Computed values

Y$_{3}$PdCu$_{2}$ (space group P4/mmm, No. 123)
functional: GGA-PBEsol
density of states within about 0.2 eV of the Fermi energy: 0.734 states/eV per atom

Tl$_{5}$BiSe$_{4}$ (space group C2/m, No. 12)
functional: GGA-PBEsol
atomic volume: 30 Å^3/atom

Zr$_{2}$Co$_{2}$Sn, slab cut parallel to the (100) plane, thickness t ≈ 11 Å (ordered-cell indices), Mn substitution at the outermost Co sites
functional: HISS
net magnetization: 0.7 μ_B/atom

W$_{2}$Mo$_{13}$ (001) (space group P$\bar{1}$, No. 2), film thickness 12.8 Å
functional: r²SCAN
remark: doubtful: a label or description may not fit the structure that was computed
density of states within about 0.2 eV of the Fermi energy: 0.661 states/eV per atom

Al$_{5}$P$_{2}$Sb$_{3}$ (100) (space group Imm2, No. 44), film thickness 6.2 Å
functional: DFT-LDA
ionization potential: 5.1 eV

carlfriesite (CaTe$_{3}$O$_{8}$)
functional: HSE
calculated largest gap near E$_{F}$: 3.899 eV
calculated energy gap between occupied and unoccupied states: 3.899 eV

Mg$_{2}$NiCu (space group Fm$\bar{3}$m, No. 225), iron atom occupying a copper lattice site, on 1 of 8 sublattice sites
functional: SCAN+rVV10
density of states within about 0.4 eV of the Fermi energy: 0.468 states/eV per atom
spin polarisation near the Fermi level: -9.32 %
total spin moment per cell: 3.421 μ_B
maximum local spin moment: 3.013 μ_B

CaTlI$_{3}$ (space group P2$_{1}$/m, No. 11)
functional: HSE
electron effective mass m*: 0.58 mₑ

HfZr$_{2}$TiN$_{4}$ (space group I$\bar{4}$m2, No. 119), neutral vacancy on the nitrogen sublattice (next to 1 Hf, 2 Ti and 3 Zr), calculated in a cell of 32 atoms
functional: TM
density of states within about 0.4 eV of the Fermi energy: 0.396 states/eV per atom

BaAs$_{2}$Te$_{2}$Se$_{6}$ (space group P$\bar{1}$, No. 2)
functional: PET-OMat-S (machine-learned potential)
formation energy: -0.4 eV per atom

HgGeS, (11-20) film, about 9 Å thick, with Pb for the outermost Ge
functional: HSE
ionization potential: 4.3 eV

Hf$_{4}$MoGe$_{3}$ (101) (space group I4/mcm, No. 140), film thickness 4.7 Å
functional: r²SCAN
E$_{surf}$: 1.8 J/m2